DFT results

| Compound | Symmetry | Case | Functional | Remark | Result |
|---|---|---|---|---|---|
| H-saturated Si(100)-2×1 (two H per dimer, one on each Si) | - | band of the wag of CH2 bonded to two C (one mode per cell) at the reacting site after the step Si-H* + Si(nPr)Cl3 → Si-Si(nPr)Cl2* + HCl, 1.2 nm² surface cell | rev-vdW-DF2 | the product may have lower forms | ω_harm 1315 cm⁻¹ |
| aqueous oxidation of the Si-C bond of SiF3-CH3 (a cluster model of a low-k organosilicate) by HO2⁻ | - | microsolvated by 3 additional H2O, c(etchant) = 1 mol/L, oxidation in multiple steps | PBE0-D3(BJ)/SMD//B3LYP-D4 | this method missed its lab check | Gibbs free energy of association of the separated reactants into the reactant complex at 25 °C 34.3 kJ mol⁻¹; ΔG of the adduct intermediate with respect to the separate reactants at 25 °C -19.0 kJ mol⁻¹; Gibbs energy of the second transition state relative to the separated reactants (Si-O forms, C-O forms, Si-C breaks, O-O breaks and H transfer, 25 °C) 73.4 kJ/mol; G_rel of the product complex (25 °C, reference: infinitely separated reactants) -374.8 kJ mol⁻¹ |
| (0001)-oriented GaN with OH (θ = 0.75) and H2O (θ = 0.25) preadsorbed on separate top Ga atoms, plus HCl adsorbed at an areal density of 1.0 × 10¹⁴ cm⁻² | - | reaction HCl(g) → HCl(surface, split or whole), 1.05 nm² supercell | rev-vdW-DF2//r2SCAN+rVV10 | not checked against measurements; the polar slab has an unscreened field; the starting surface has a lower form | mean reaction energy between zero coverage and this coverage -1.34 eV |
| the reaction SiCl4* → SiCl3* + Cl* on Si-terminated tetragonal MoSi2(112) precovered with 7.3 N per nm² | - | 1.24 nm² cell | rev-vdW-DF2 | this method missed its lab check on clean surfaces' barriers; the surface itself rearranges; the layer has a lower arrangement that the search missed; may include a further rebuilding of the surface | intrinsic activation energy of the surface step, from the adsorbed reactant 0.72 eV |
| gas-phase reaction Al(NMe2)(OH)2 → Al(OH)2 + NMe2 | - | - | r2SCAN-D4//PBE0-D3(BJ) | not checked against measurements | BDE at 298 K 353.2 kJ mol⁻¹ |
| amorphous Si3N4 with 4.3 NH2 and 4.3 NH per nm² | - | reaction [C2H2N3]* + Ru(EtCp)2 → EtCp* + [C2H2N3]Ru(EtCp) (Ru(EtCp)2 = bis(ethylcyclopentadienyl)ruthenium) at a full inhibitor layer of 1,2,4-triazole (bound by triazole + NH2* → C2H2N3* + NH3; 3.4 per nm²), less one molecule per cell,, 1.16 nm² cell, gas at 10 Pa | transition-state theory on optB88-vdW//r2SCAN+rVV10 | not checked against measurements; from a constrained structure, not a true saddle; its edge-sharing tetrahedra may be unusually reactive; one patch of a glass that a learned potential made; the final products' energy is unknown; the slab has a lower form; with estimated vibrations | common logarithm of the net per-site reaction rate in s⁻¹ at 150 °C, competition from other reactions ignored -50.7; common logarithm of the net per-site reaction rate in s⁻¹ at 250 °C, competition from other reactions ignored -40.5; common logarithm of the net per-site reaction rate in s⁻¹ at 350 °C, competition from other reactions ignored -34.2 |
| amorphous InGaZnO4 of low density (4.75 g/cm³) | - | O atom (bonded to 2 Ga and 1 Zn at 1.86 to 1.94 Å), defect-free, quenched sample 7 | HSE06 on r2SCAN geometries | such values missed their lab check; a learned potential made the glass | ¹⁷O quadrupole coupling constant (C_Q) 5.97 MHz |
| CH2C(CH)C(CH2)CH2 adsorbed on Al-terminated RuAl(100) | - | - | rev-vdW-DF2 | this method missed its lab check | formation energy (reference species: CH4(g), H2(g)) 5.87 eV |
| 2-atom Cu cluster on bare NiSi(010), in the setting Pnma, whose b is the shortest axis | - | most stable structure found, including reactions with the surface | RPBE | the same calculation in r2SCAN+rVV10 missed its lab check; may include a change of the surface itself; it reacts with the surface, and a lower structure may well be missing; the thin slab distorts; the surface is metastable, as it has a lower form | energy released per atom when isolated adatoms aggregate into the cluster (positive if exothermic) 0.00 eV; E_f/atom, referenced to the bulk metal -0.16 eV; E_b/n relative to isolated gas-phase atoms (positive = bound) 3.20 eV |
| initially bare Ir(111), after adsorbing 15.7 S per nm² | - | removal of one surface atom as Ir(g), 0.76 nm² cell | r2SCAN+rVV10 | not checked against measurements; a rebuilt layer, which a real surface needn't reach; an upper bound | E_removal (easiest site found, any ligands from the surface) 7.81 eV |
| free pair of neutral zirconium and iodine atoms | - | energetically lowest electronic state obtained | scalar-relativistic r2SCAN | - | highest occupied orbital eigenvalue ε_H at 0.35 Å -4.97 eV; highest occupied orbital eigenvalue ε_H at 0.4 Å -3.75 eV; highest occupied orbital eigenvalue ε_H at 0.45 Å -3.71 eV; highest occupied orbital eigenvalue ε_H at 0.5 Å -4.49 eV; highest occupied orbital eigenvalue ε_H at 0.6 Å -2.58 eV; highest occupied orbital eigenvalue ε_H at 0.7 Å -3.22 eV |
| initially bare InP(110), after adsorbing 5.4 Cl per nm² | - | removal of one surface atom as InCl(g), 1.47 nm² cell | rev-vdW-DF2//r2SCAN+rVV10 | not checked against measurements; a rebuilt layer, which a real surface needn't reach; an upper bound | E_removal (easiest site found, any ligands from the surface) 2.14 eV |
| gas-phase reaction SbH2(NEtMe) → SbH3 + MeN=CHMe | - | - | transition-state theory on ωB97M(2)//PBE0-D3(BJ) | not checked against measurements | log10 k∞ (s⁻¹) at 200 °C -16.4; log10 k∞ (s⁻¹) at 300 °C -11.1; log10 k∞ (s⁻¹) at 400 °C -7.4 |
| wet-etch reaction in which aqueous H2F3⁻ breaks the Si-Si bond of silicon modeled as a Si(OH)3-SiH3 cluster | - | 3 additional explicit H₂O, etchant at 1 mol L⁻¹, associative reaction path | r2SCAN-D4/SMD//B3LYP-D4 | this method missed its lab check | Gibbs free energy of association of the separated reactants into the reactant complex at 25 °C -0.4 kJ mol⁻¹; relative Gibbs energy of TS1 (Si-F formation, 25 °C, separated reactants taken as zero) 46.8 kJ mol⁻¹; ΔG of the adduct intermediate with respect to the separate reactants at 25 °C 28.7 kJ mol⁻¹; relative Gibbs energy of TS2 at 25 °C (Si-Si bond cleavage and 4 H transfers, separated reactants = 0) 47.4 kJ mol⁻¹; G_rel of the product complex (25 °C, reference: infinitely separated reactants) -124.4 kJ mol⁻¹ |
| hexagonal cadmium selenide | - | Se-site B, growth conditions chosen to minimise the dopant's formation energy, chemical potentials of 0 eV (B) and -1.45 eV (Se) referenced to the elements | r2SCAN+rVV10 with HSE06 band edges | not checked against measurements | defect formation energy of the +3 charge state for E_F at the valence band edge 1.90 eV; defect formation energy of the +2 charge state for E_F at the valence band edge 2.83 eV; defect formation energy of the +1 charge state for E_F at the valence band edge 3.63 eV; defect formation energy of the 0 charge state for E_F at the valence band edge 4.29 eV; defect formation energy of the -1 charge state for E_F at the valence band edge 5.33 eV; defect formation energy of the -2 charge state for E_F at the valence band edge 7.12 eV |
| P at the Σ5 (310)[001] symmetric tilt grain boundary in fcc Cu | - | substituting for Cu, 4.95 solute atoms per nm² | PBEsol + Landauer transport | the same calculation in r2SCAN missed its lab check on pure metals' clean boundaries; may not be converged | Δγ_GB (specific resistance change from the clean GB) 0.311 fΩ m²; specific resistance 0.462 fΩ m²; 1 − T̄ (T̄ = mean electron transmission probability) 34.6 %; area-normalised Landauer conductance, G/A 0.7497 ×10¹⁵ S/m² |
| amorphous mixed oxide of indium, gallium and zinc in the atomic proportions 1:1:2 | - | O atom (of a hydroxyl; neighbours Zn at 1.97 Å (which has 4 O), Zn at 2.05 Å (4 O), In at 2.31 Å (5 O); H at 0.986 Å; 0.99 Å from the defect) at interstitial H (charge -1; as a hydroxyl; nearest metals Zn at 2.4 Å, Zn at 2.4 Å, Zn at 2.5 Å, Ga at 2.8 Å and In at 3.0 Å) | HSE06 ΔSCF on r2SCAN geometries | a learned potential made the glass; it may ionize in a larger cell; metals trap two of the electrons, and in HSE06 such forms are almost never as stable as charge +1; without the cell's charged background, about 0.2 eV higher per unit of positive charge | XPS chemical shift ΔE_b of the O 1s level relative to its mean in the defect-free film 0.97 eV |
| B-tantala | - | O-site P, occupying 8f with 2 Ta neighbours at an average 1.92 Å | HSE | - | d_NN(P–Ta) at q = -1 2.23 Å; off-centre displacement of the P atom at charge -1 0.84 Å |
| gas-phase reaction Li(NEt2) → Li(NHEt) + C2H4 | - | - | ωB97M(2)//PBE0-D3(BJ) | not checked against measurements | ΔrH(298 K) 86.8 kJ mol⁻¹ |
| an O vacancy near the interface of amorphous HfO2 on amorphous InGaZn4O7 | - | 4.0 Å into the amorphous InGaZn4O7 from interface 1, at a site bonded to 1 In + 3 Zn | HSE | one site in one model; the glass itself may hold the carrier; a nearby site is lower; a lower state of another sort isn't counted; not converged with the cell's size; a lower structure may be missing; this method missed its lab check; includes rebonding | mass-weighted structural difference between the equilibrium geometries in charge states +2 and 0 27.5 amu^½ Å |
| thermal CoAl ALD on CoAl(110) with mixed Al/Co termination (first precursor Co(Me-amd)2, second precursor Al(CH3)3) | - | doses: 10 Pa for 2 s then 100 Pa for 10 s, with 5 s purges, Me-amd: N,N'-dimethylacetamidinate | a mean-field microkinetic model on optB88-vdW//rev-vdW-DF2 (worse than guessing on published processes) | this model missed its lab check; the model has no sink for the precursor's carbon, so any that stays limits growth; no growth of CoAl, with solid C favoured; that may be false, as this functional puts deposition too far uphill; not yet steady | net Al gain per ALD cycle at a substrate temperature of 200 °C 0.042 atoms/nm²; net Co gain per ALD cycle at a substrate temperature of 200 °C 0.00 atoms/nm² |
| amorphous In-Zn oxide (In:Zn = 1:1) | - | In atom (bonded to 5 O and 1 H; to 6 O without the defect; 1.98 Å from the defect) at an O vacancy holding one H (charge +1; as H on metal; the missing O was bonded to 4 In; nearest metals In at 2.1 Å, In at 2.1 Å, In at 2.4 Å, In at 2.5 Å and In at 3.6 Å) | HSE06 on r2SCAN geometries | such values missed their lab check, which had only other elements; a learned potential made the glass | ¹¹⁵In C_Q 94 MHz |
| amorphous In-Ga-Zn oxide (In:Ga:Zn = 3:1:2) | - | In atom (neighbours O at 2.02, 2.09, 2.14 and 2.21 Å; H at 1.81 Å; nearest metal Zn at 3.01 Å; 1.81 Å from the defect) at an O vacancy holding two H (charge +2; as one H on metal and a hydroxyl; the missing O was bonded to 4 In; nearest metals In at 2.0 Å, In at 2.2 Å, In at 2.3 Å, In at 2.5 Å and Ga at 3.5 Å) | r²SCAN | not checked against measurements; a learned potential made the glass; includes a lasting rearrangement of the glass; without the cell's charged background, about 0.2 eV higher per unit of positive charge; with the core hole its sign may differ | initial-state In 1s core-level binding energy shift relative to the In average in the defect-free film 0.25 eV; initial-state contribution to the In 1s binding energy shift, referenced to the same atom with no defect present 0.46 eV |
| the gas-phase dissociation GaBr3(py) → GaBr2(py) + Br | - | py: pyridine | r2SCAN-D4//ωB97X-D3(BJ) | not checked against measurements | BDE(0 K) 3.79 eV |
| a shorted capacitor of polar (Pca21) HfO2 (001) between N-ended WN(0001) electrodes | - | 8 cation planes thick, NiAs-type WN strained to fit the film, abrupt single-domain model, polarization counted from cubic fluorite | PBEsol with a finer k-mesh on r2SCAN+rVV10 geometries | the same calculation in HSE06 missed its lab check; the electrode is strained by up to 6.7%; an electrode reconstructed | electron Schottky barrier height with polarization pointing away from the interface 1.71 eV; conduction-band offset from the electrode Fermi level (P toward the interface) 4.05 eV; hole injection barrier at the electrode from which the polarization points away 2.80 eV; hole barrier height for polarization directed toward the interface 0.46 eV |
| B- and P-doped silica glass with B:P:Si = 3:2:14 (simulated as Si28B6P4O75) | - | reaction P=O + H2O → P(OH)-OH of one molecule with one P=O bond, at one 1.46 Å bond picked for a low product, with the attacked P bonded to 4 O, and the double bond's O to 1 P, in the product | r2SCAN+rVV10 | the glass is a bond-switching model; other bonds change too | net Bader charge of the phosphorus atom under attack 3.80 e; Bader charge of the double-bond O -1.47 e; net Bader charge on the reacting molecule's O -1.46 e; Bader charge on the transferred H atom 0.66 e |
| amorphous SiO2 with 1.4 free OH per nm² | - | ligand transfer O* + Htfac → O-H* + tfac* (tfac = trifluoroacetylacetonate), which hands tfac to a top Si atom (originally bonded to 4 O), 1.45 nm² cell | r2SCAN+rVV10 | not checked against measurements; one patch of a glass that a learned potential made; the site is in a strained three-membered ring; the surface is metastable, as it has a lower form | adsorption energy of the reactant in the initial state, negative when bound -0.63 eV; reaction energy (from the separated reactants to the product, in the surface's lowest form found) -1.51 eV |
| the aqueous cleavage of the Si-O bond of Si(OH)3-OSi(OH)3 (a cluster model of SiO2) by OH⁻ | - | 3 further explicit waters, etchant at 1 mol/L, associative path | PBE0-D3(BJ)/SMD//B3LYP-D4 | this method missed its lab check | Gibbs free energy of association of the separated reactants into the reactant complex at 25 °C -33.2 kJ mol⁻¹; G_rel of the Si–O bond-forming, H-transfer transition state TS1 (25 °C, zero at separated reactants) 16.0 kJ mol⁻¹; ΔG of the adduct intermediate with respect to the separate reactants at 25 °C -0.2 kJ mol⁻¹; ΔG_TS2 relative to the free reactants (Si-O breaking, T = 25 °C) 19.5 kJ mol⁻¹; G_rel of the product complex (25 °C, reference: infinitely separated reactants) -23.0 kJ mol⁻¹ |
| baddeleyite-type hafnia | - | Hf-site La adjacent to H in an interstitial position, charge +1, spin 1/2, about C1 symmetry, nucleus: Hf with 7 O at 2.02 to 2.28 Å, 3.91 Å from the atom with the most spin | DD-PBE0 on HSE06 geometries | the isotropic part lacks core polarization | isotropic hyperfine coupling constant of ¹⁷⁷Hf 4.50 MHz; ¹⁷⁷Hf anisotropic hyperfine parameter b (A∥ = a + 2b) 3.35 MHz |
| dissociation of adsorbed MoONCl2 into adsorbed MoONCl and Cl on Mo/N-terminated β-Mo2N(001) | - | - | harmonic transition-state theory on RPBE//rev-vdW-DF2 | - | log10 of the forward rate constant in s⁻¹ at 200 °C 11.4; log10 of the forward rate constant in s⁻¹ at 300 °C 11.6; log10 of the forward rate constant in s⁻¹ at 400 °C 11.8; log₁₀(k_−1/s⁻¹), reverse step, per site with θ = 1 for each reacting adsorbate, T = 300 °C 9.7 |
| the reaction Mo(CH2CHCH2)Cp(CO)2* → Mo(cyclo[CCHCHCHCH])(CH2CHCH2)(CO)2* + H* on Mo(110) precovered with 1.1 (Cp) per nm² | - | 1.75 nm² cell | harmonic transition-state theory on rev-vdW-DF2 | this method missed its lab check on clean surfaces' barriers; may be too fast, as any rise to the separated fragments isn't counted | base-10 logarithm of the reaction probability per incident gas molecule at 300 °C, if not blocked by the layer 0.0 |
| TiN | Fm-3m | Cl trapped at a vacancy of Ti, Cl next to 6 N and 4 Ti | r²SCAN | - | Bader charge on Cl -0.53 e; Bader atomic volume of chlorine 13.8 Å^3 |